Computed values

Al2CuPt (Cmmm, orthorhombic), keeping the IrPtAl2 lattice by vdW-DF-cx → theoretical band gap Eg 0.00 eV
MgGeAs2 (I-42d), at 3 GPa by DFT-PBEsol → theoretical band gap Eg 0.94 eV
AlAuS2 (C2, monoclinic) by DFT-HSE06 → theoretical band gap Eg 2.22 eV
BGa2N5Sc2 (Imm2, orthorhombic) by DFT-HSE06 → theoretical band gap Eg 3.10 eV
Mg3ZnSe4 (Amm2) by DFT-HSE06 → theoretical band gap Eg 3.05 eV
Ti3Rh (Fm-3m) by HSEsol (remark: not the ground state) → theoretical band gap Eg 0.00 eV
Ga4AsSb3 (Amm2), on the lattice of In4AsSb3 by MS-PBEl → theoretical band gap Eg 0.00 eV [experiment: unstrained GaAs0.25Sb0.75 (alloy, F-43m): band gap 0.68 eV (polycrystal, 300 K, optical)]
Cl5Cs2ISn2 (Amm2, orthorhombic), -2% equibiaxial strain in (001) by DFT-HSE06 → theoretical band gap Eg 1.84 eV
Mg3O5Zn2 (C2/m, monoclinic), -1.5% equibiaxial strain in (010) by DFT-r2SCAN → theoretical band gap Eg 3.53 eV
NaSbSe2 (R-3m, rhombohedral), keeping the NaGdSe2 lattice by DFT-HSE06 → theoretical band gap Eg 1.03 eV [experiment: unstrained NaSbSe2 (Fm-3m): band gap 1.3 eV (298 K, approximate)]
CdZn2Te3 (Cc) by DD-PBE0 → theoretical band gap Eg 1.78 eV
HfS6Sn2 (R-3, rhombohedral) by GW (G0W0 from r2SCAN) → theoretical band gap Eg 1.75 eV
body-centered cubic Na, -0.75% equibiaxial strain in (111) by r2SCAN+D3(BJ)-ATM → theoretical band gap Eg 0.00 eV [experiment: unstrained Na (bcc, Im-3m): band gap 0 eV (a metal, no gap)]
Re4S3Se5 (P3m1) by rVV10 → theoretical band gap Eg 0.00 eV
AgLiZr (P4/nmm, tetragonal) by r2SCAN+SOC → theoretical band gap Eg 0.00 eV
Al3Cu (P2_1/m, monoclinic) by HISS → theoretical band gap Eg 0.00 eV
MgZrIrIn (F-43m) by SCAN → theoretical band gap Eg 0.87 eV
Fe2MnSi (Fm-3m, cubic), (110)-plane biaxial strain: +1.6%, cell clamped out of plane by DFT-HSE06 → theoretical band gap Eg 0.00 eV
BrTeTl3 (C2/m, monoclinic), +1.5% equibiaxial strain in (100) by HLE17 → theoretical band gap Eg 1.24 eV
FeO4Ta (F222, orthorhombic) by vdW-DF-cx → theoretical band gap Eg 1.03 eV
TaPO5 (P4/nmm), at 5 GPa by DFT-HSE06 → theoretical band gap Eg 5.40 eV
Al4PbSSb4 (R3m, rhombohedral) by HISS → theoretical band gap Eg 1.19 eV
GaRe3 (Fm-3m, cubic), keeping the Mn3Ga lattice by DFT (LDA) → theoretical band gap Eg 0.00 eV
CaNa4Sb2 (R-3m, rhombohedral) by DFT-HSE06 → theoretical band gap Eg 1.32 eV